## Cs$_2$HoYSe$_4$ (P2/m)
r2SCAN+rVV10 results
hole effective mass along [100]: 0.52 m₀
b-axis hole effective mass: 0.53 m₀
hole effective mass perpendicular to the ab plane: 3.8 m₀